compound  space group  system  theory  remark  formation enthalpy [eV]
AcCN2F  P21/m  neutral carbon interstitial (C_i), supercell size: 40 atoms, reference: pure elements  hybrid DFT (HSE06)  -  4.32
Ca6Zn5Ga  Cmmm  neutral vacancy on the calcium sublattice (V_Ca) (next to 1 Ga and 7 Zn), supercell size: 36 atoms, reference: pure elements  hybrid DFT (HSE06)  doubtful: it includes the strain energy of another functional's geometry  1.37
ordered GaP0.5As0.5  P1  neutral arsenic interstitial (As_i), supercell size: 32 atoms, reference: pure elements  DFT (r2SCAN)  -  4.08
Ga3P2As  P3m1  neutral gallium interstitial (Ga_i), supercell size: 48 atoms, reference: pure elements  BLYP+D3(BJ)  doubtful: it includes the strain energy of another functional's geometry  3.06
AuCu4In  F-43m  neutral vacancy on the copper sublattice (V_Cu), supercell size: 24 atoms, reference: pure elements  DFT (r2SCAN)  -  0.67
SrPdTe  P-6m2  neutral Pd-on-Te antisite (site 1 of 2), 36-atom cell, from the pure elements  PET-MAD-S 1.6 (machine-learned potential)  -  3.04
SrAg2BiF8  P-1  neutral bismuth-on-silver antisite defect (Bi_Ag), supercell size: 36 atoms, reference: pure elements  r2SCAN-L  doubtful: it includes the strain energy of another functional's geometry  -4.85
Hf3Rh2PdAl3  P31m  neutral rhodium-on-aluminum antisite defect (Rh_Al), supercell size: 27 atoms, reference: pure elements  PET-OMat-S (machine-learned potential)  -  0.21
TiRh4Zn2Al  P4/mmm  neutral aluminum-on-rhodium antisite defect (Al_Rh), supercell size: 32 atoms, reference: pure elements  PET-OMat-S (machine-learned potential)  -  1.24
Mg2Pb2SnS5  R3m  neutral vacancy on the magnesium sublattice (V_Mg) (site 1 of 2), supercell size: 30 atoms, reference: pure elements  SOGGA  doubtful: it includes the strain energy of another functional's geometry  3.07
Ni31Si12  P321  neutral Si vacancy (site 5 of 5), 43-atom cell, Si-rich  hybrid DFT (HSE06)  doubtful: it includes the strain energy of another functional's geometry  3.19
LaY2Pd9  P4/mmm  neutral nitrogen interstitial (N_i), supercell size: 24 atoms, reference: pure elements  r2SCAN+D3(BJ)  -  1.59
TiRh2Si  I4/mmm  neutral titanium-on-rhodium antisite defect (Ti_Rh), supercell size: 32 atoms, reference: pure elements  hybrid DFT (HSE06)  doubtful: it includes the strain energy of another functional's geometry  1.54
Sc7CoCl12  R-3  neutral Co-on-Cl antisite (site 1 of 2), 40-atom cell, from the pure elements  MACE-MPA-0 (machine-learned potential)  -  5.56
Cs2CoS2F  P-3m1  neutral Co interstitial, 24-atom cell, from the pure elements  DFT-PBEsol  doubtful  1.47
CuInCl4  I-4  neutral vacancy on the copper sublattice (V_Cu), supercell size: 30 atoms, reference: pure elements  PET-OMat-S (machine-learned potential)  doubtful: it relaxed to a cell whose proportions differ from the given one's by over 8%  0.38
Ti2ZnAl  P4/mmm  neutral titanium-on-zinc antisite defect (Ti_Zn), supercell size: 32 atoms, reference: pure elements  DFT (LDA)  doubtful: it includes the strain energy of another functional's geometry  0.75
Hf2ZrAgN  P4/mmm  neutral vacancy on the silver sublattice (V_Ag), supercell size: 30 atoms, reference: pure elements  vdW-DF2  doubtful: it includes the strain energy of another functional's geometry  1.57
BaSrZnAl  R3m  neutral Ba-on-Sr antisite, 28-atom cell, from the pure elements  hybrid DFT (HSE06)  doubtful: it includes the strain energy of another functional's geometry  0.02
TaNb5As3P3  Imm2  neutral vacancy on the niobium sublattice (V_Nb) (site 2 of 5), supercell size: 48 atoms, reference: pure elements  DFT-PBEsol  -  4.35
Li2CaHfF8  I-4  neutral F vacancy (next to 1 Li), 24-atom cell, from the pure elements  hybrid DFT (HSE06)  -  6.69
Ta3W2Fe  P4/mmm  neutral iron-on-tantalum antisite defect (Fe_Ta) (8-fold site), supercell size: 24 atoms, reference: pure elements  DFT-PBEsol  -  1.38
TiHf2NbO8  P1  neutral vacancy on the hafnium sublattice (V_Hf) (site 1 of 2), supercell size: 36 atoms, reference: pure elements  MACE-MPA-0 (machine-learned potential)  -  6.92
Mg4ZrNb3N8  R-3m  neutral vacancy on the nitrogen sublattice (V_N) (next to 3 Mg and 3 Nb), supercell size: 32 atoms, reference: pure elements  DFT (r2SCAN)  -  3.09
Pt2AuCu5  I4/mmm  neutral vacancy on the platinum sublattice (V_Pt), supercell size: 32 atoms, reference: pure elements  DFT (r2SCAN)  -  1.65
CaAuZn3  C2/c  neutral vacancy on the calcium sublattice (V_Ca), supercell size: 30 atoms, reference: pure elements  r2SCAN+SOC  doubtful: it includes the strain energy of another functional's geometry  2.86
Ca3Pt6B2Si  C2/m  neutral vacancy on the calcium sublattice (V_Ca) (20-fold site), supercell size: 36 atoms, reference: pure elements  hybrid DFT (HSE06)  doubtful: it includes the strain energy of another functional's geometry  2.01
In2PSb  Ima2  neutral Sb vacancy (site 2 of 2), 32-atom cell, from the pure elements  r2SCAN+D4  doubtful: it includes the strain energy of another functional's geometry  2.06
RbNaCuAs  P21/m  neutral vacancy on the arsenic sublattice (V_As), supercell size: 32 atoms, reference: pure elements  hybrid DFT (HSE06)  doubtful: it includes the strain energy of another functional's geometry  3.70
Pd8Ga2Ge  Immm  neutral vacancy on the palladium sublattice (V_Pd) (next to 2 Ga, 2 Ge and 7 Pd), supercell size: 33 atoms, reference: pure elements  DFT (r2SCAN)  -  0.67
skutterudite EuFe4P12  -  neutral oxygen interstitial (O_i), supercell size: 34 atoms, reference: pure elements  DFT (r2SCAN)  doubtful: it includes the strain energy of another functional's geometry  0.07
HfCu8In3  P1  neutral indium-on-copper antisite defect (In_Cu) (site 2 of 4), supercell size: 36 atoms, reference: pure elements  PET-OMAD-S (machine-learned potential)  -  1.11